Calculations on cleavage through a sheet of interstitial N in the (0001) plane of hexagonal Ru (P6₃/mmc) (3.95 N per nm² or 1 per 4 primitive cells of the plane, neutral cell, cut between atomic planes 2.13 Å apart) with r²SCAN+rVV10 on r²SCAN geometries (remark: not checked against measurements) yield a change in the relaxed work of separation per N atom (its segregation energy from the crystal to the new surface, negative if it embrittles) of -2.92 eV, a relative change in the relaxed work of separation (from the pure crystal's) of -28.3 % and a relaxed work of separation (both faces together) of 4.68 J/m².
Calculations on cleavage through a sheet of interstitial N in the (10-10) plane of hexagonal AlN (P6₃mc) (wurtzite structure, 1.62 N per nm² or 1 per 4 primitive cells of the plane, neutral cell, cut between atomic planes 1.79 Å apart, with Al and N outermost on both sides) with PBEsol on rescaled r²SCAN geometries (remark: not checked against measurements; may depend on the slab's thickness) yield a change in the relaxed work of separation per N atom (its segregation energy from the crystal to the new surface, negative if it embrittles) of -2.13 eV, a relative change in the relaxed work of separation (from the pure crystal's) of -11.7 % and a relaxed work of separation (both faces together) of 4.14 J/m².